Simulation summary

crystal, space group, theory, vt (polycrystal) [km s⁻¹], Debye temperature derived from elastic moduli [K]
Nb8MoW, P-1, PET-OMat-S (machine-learned potential), 1.502, 195.2